First-principles data

1. AlCoRu (space group P3m1, trigonal), in the unit cell of CoAgAl: DFT-r2SCAN density of states within about 0.2 eV of the Fermi level 0.708 states/eV per atom, spin polarisation near the Fermi level -8.52 %, largest spin moment on one atom 2.135 μB
2. Mg2Pd3Pt (space group Cmmm, orthorhombic), under biaxial strain of +0.75% in the (001) plane: DFT (LDA) density of states within about 0.2 eV of the Fermi level 0.453 states/eV per atom